DFT results

crystal & space group & system & theory & result \\
\hline
orthorhombic ordered GaP0.25As0.75 & Amm2, No. 38 & +1.5% isotropic strain within the (001) plane & r2SCAN meta-GGA & a-axis length 4.030 Å; b-axis lattice constant 8.057 Å; unit-cell edge length c 11.07 Å; volumetric mass density 4.939 g/cc; mean NN distance 2.423 Å; smallest first-neighbour distance of phosphorus 2.397 Å \\
rhombohedral Bi1 Sb1 Te3 & R3m, No. 160 & - & PBE+D3(BJ) & energy relative to the R-3m ordering with 0% unlike pairs 0.609 meV/atom \\